First-principles data

Sr₂Y₂O₅ [Pnnm] by r²SCAN -> magnetic moment 0.00 μB/atom